According to r2SCAN+rVV10, Bi2CuMnSe5 (space group #36) has a Bi-6s N(EF) per eV per Bi atom of 0.009, a Bi-6p N(EF) per eV per Bi atom of 0.048, a Cu-3d N(EF) per eV per Cu atom of 0.46, a Mn-3d N(EF) per eV per Mn atom of 0.38 and a Se-4p N(EF) per eV per Se atom of 0.41.

At the r2SCAN level, VNi4Pd2 (space group #1) shows a 3d-projected electron count per V site in the occupied bands of 3.8, a centroid of the occupied V 3d PDOS (EF = 0) of -2.55 eV, a 3d-projected electron count per Ni site in the occupied bands of 8.8, a centroid of the occupied Ni 3d PDOS (EF = 0) of -2.01 eV, a 4d-projected electron count per Pd site in the occupied bands of 9.3 and a centroid of the occupied Pd 4d PDOS (EF = 0) of -3.70 eV.

At the r2SCAN level, Ca2BiSbO6 (space group R3) shows a me* of 0.70 mₑ.

According to r2SCAN, Ni7Pt5 (space group P1) has a ΔHf of -0.08 eV/atom.

At the r2SCAN level, Ba2YCu4O8 (Y-124) (space group #65) shows an interband imaginary permittivity ε″ at 3 eV of 2.0 and an interband imaginary permittivity ε″ at 5 eV of 1.9.

At the r2SCAN level, Zr4AgIn5 (space group #123) shows an interband imaginary permittivity ε″ at 0.5 eV of 26, an interband imaginary permittivity ε″ at 0.75 eV of 22, an interband imaginary permittivity ε″ at 1 eV of 19, an interband imaginary permittivity ε″ at 1.25 eV of 24, an interband imaginary permittivity ε″ at 1.5 eV of 22 and an interband imaginary permittivity ε″ at 2 eV of 19.

According to HSE06, Ni2MnS4 (space group #74) has a calculated bandgap Eg for a single spin orientation of 1.68 eV.

At the r2SCAN+rVV10 level, Ga2TeS2 (space group #9) shows a tellurium 5p band centre (filled states only, valence band top at zero) of -2.38 eV, a 3p-projected electron count per S site in the occupied bands of 4.6 and a sulfur 3p band centre (filled states only, valence band top at zero) of -2.73 eV.

According to r2SCAN, Ti6AuSb (space group #200) has a ΔHf of -0.41 eV/atom.

According to r2SCAN, Ca2InSn (space group #123) has a ⟨q_Bader⟩(Ca) of 1.32 e, a ⟨q_Bader⟩(In) of -1.20 e and a ⟨q_Bader⟩(Sn) of -1.44 e.

At the r2SCAN level, Sc2Mo (space group #129) shows a ΔHf of 0.04 eV/atom.

According to r2SCAN, Ni7Cu3 (space group #12) has a ΔHf of 0.06 eV/atom.